the monoclinic TmCrO₄Cl (001) surface in C2/m (on: cation) was studied in r2SCAN meta-GGA, where its adsorption energy of CO on a metal or metalloid ion equals -0.44 eV, its adsorption energy of H2O on a metal or metalloid ion equals -1.00 eV and its adsorption energy of CO on a metal or metalloid ion less that of H2O equals 0.56 eV.
Within r²SCAN+U, the (101) surface of NiFeTi2O6 in P-1 (on: cation) is found to have an adsorption energy of CO on a metal or metalloid ion of -0.67 eV.
the tetragonal V₃O₄ (101) surface in I4₁md (on: cation) was studied in r²SCAN+U, where its adsorption energy of CO on a metal or metalloid ion equals -1.22 eV.
Within r²SCAN+U, the triclinic CuVO₃ (100) surface in P1̄ (on: cation) is found to have an adsorption energy of CO on a metal or metalloid ion of -0.94 eV, an adsorption energy of H2O on a metal or metalloid ion of -0.21 eV and an adsorption energy of CO on a metal or metalloid ion less that of H2O of -0.73 eV.
Within r2SCAN meta-GGA, the monoclinic LaMoO₄Cl (100) surface in Pc (on: cation) is found to have an adsorption energy of CO on a metal or metalloid ion of -0.40 eV, an adsorption energy of H2O on a metal or metalloid ion of -1.04 eV and an adsorption energy of CO on a metal or metalloid ion less that of H2O of 0.64 eV.
Within r²SCAN+U, the (1-11) surface of Li2NiCoO4 in P-1 (on: cation) is found to have an adsorption energy of CO on a metal or metalloid ion of -0.69 eV.
the delafossite CuCoO₂ (011̄2) surface (on: cation) was studied in r2SCAN meta-GGA, where its adsorption energy of CO on a metal or metalloid ion equals -1.22 eV, its adsorption energy of H2O on a metal or metalloid ion equals -1.01 eV and its adsorption energy of CO on a metal or metalloid ion less that of H2O equals -0.22 eV.
the tetragonal MgVO₂ (100) surface in I4₁/amd (on: cation) was studied in r²SCAN+U, where its adsorption energy of CO on a metal or metalloid ion equals -1.29 eV, its adsorption energy of H2O on a metal or metalloid ion equals -0.68 eV and its adsorption energy of CO on a metal or metalloid ion less that of H2O equals -0.62 eV.
the orthorhombic Cu₂WO₄ (100) surface in Cmc2₁ (on: cation) was studied in r2SCAN meta-GGA, where its adsorption energy of CO on a metal or metalloid ion equals -1.30 eV.
Within r²SCAN+U, the monoclinic Ti₁₁IrO₂₄ (301̄) surface in C2 (on: cation) is found to have an adsorption energy of CO on a metal or metalloid ion of -2.35 eV, an adsorption energy of H2O on a metal or metalloid ion of -1.25 eV and an adsorption energy of CO on a metal or metalloid ion less that of H2O of -1.10 eV.
The (112) surface of AlIrV2O8 in C2/m (on: cation) was studied in r²SCAN+U, where its adsorption energy of CO on a metal or metalloid ion equals -2.70 eV.
the triclinic CuMnO₃ (001) surface in P1̄ (on: cation) was studied in r²SCAN+U, where its adsorption energy of CO on a metal or metalloid ion equals -0.59 eV.
the monoclinic Li₉NiCo₅Si₅O₂₀ (010) surface in Pc (on: cation, u: Ni 0) was studied in r²SCAN+U with 0 eV on Ni, where its adsorption energy of CO on a metal or metalloid ion equals -1.72 eV, its adsorption energy of H2O on a metal or metalloid ion equals -0.80 eV and its adsorption energy of CO on a metal or metalloid ion less that of H2O equals -0.92 eV.
The (10-1) surface of Ca2Ti5O9 in P-1 (on: cation, u: Ti 3) was studied in r²SCAN+U with 3 eV on Ti, where its adsorption energy of CO on a metal or metalloid ion equals -1.13 eV, its adsorption energy of H2O on a metal or metalloid ion equals -0.74 eV and its adsorption energy of CO on a metal or metalloid ion less that of H2O equals -0.39 eV.
the tetragonal TaMo₂O₆ (110) surface in P4₂nm was studied in r²SCAN+U, where its adsorption energy of CO on a metal or metalloid ion equals -1.02 eV.
the 3R-CuRhO₂ (011̄2) surface (on: cation) was studied in r2SCAN meta-GGA, where its adsorption energy of CO on a metal or metalloid ion equals -1.96 eV, its adsorption energy of H2O on a metal or metalloid ion equals -1.09 eV and its adsorption energy of CO on a metal or metalloid ion less that of H2O equals -0.87 eV.
Within r²SCAN+U, the (10-1) surface of Cu3VO4 in C2/c (on: cation) is found to have an adsorption energy of CO on a metal or metalloid ion of -1.52 eV, an adsorption energy of H2O on a metal or metalloid ion of -1.01 eV and an adsorption energy of CO on a metal or metalloid ion less that of H2O of -0.51 eV.
Within r²SCAN+U, the tetragonal Sr₂NiMoO₆ (101) surface is found to have an adsorption energy of CO on a metal or metalloid ion of -0.65 eV.
Within r²SCAN+U, the anatase TiO₂ (101) surface in I4₁/amd (on: cation) is found to have an adsorption energy of CO on a metal or metalloid ion of -0.37 eV.
The (001) surface of BaPtO2 in Pnma (on: cation) was studied in r2SCAN meta-GGA, where its adsorption energy of CO on a metal or metalloid ion equals -0.48 eV, its adsorption energy of H2O on a metal or metalloid ion equals -1.14 eV and its adsorption energy of CO on a metal or metalloid ion less that of H2O equals 0.66 eV.
the orthorhombic CuMnVO₄ (010) surface in Cmcm (on: cation) was studied in r²SCAN+U, where its adsorption energy of CO on a metal or metalloid ion equals -0.75 eV, its adsorption energy of H2O on a metal or metalloid ion equals -0.89 eV and its adsorption energy of CO on a metal or metalloid ion less that of H2O equals 0.14 eV.
the orthorhombic CuMnO₂ (010) surface in Cmcm (on: cation) was studied in r²SCAN+U, where its adsorption energy of CO on a metal or metalloid ion equals -0.30 eV, its adsorption energy of H2O on a metal or metalloid ion equals -0.47 eV and its adsorption energy of CO on a metal or metalloid ion less that of H2O equals 0.18 eV.
the monoclinic Ti₁₀O₁₃ (010) surface in C2/m (on: cation) was studied in r²SCAN+U, where its adsorption energy of CO on a metal or metalloid ion equals -1.48 eV, its adsorption energy of H2O on a metal or metalloid ion equals -0.83 eV and its adsorption energy of CO on a metal or metalloid ion less that of H2O equals -0.65 eV.
Within r²SCAN+U, the (001) surface of CuMn3O7 in P-1 (on: cation) is found to have an adsorption energy of CO on a metal or metalloid ion of -0.66 eV.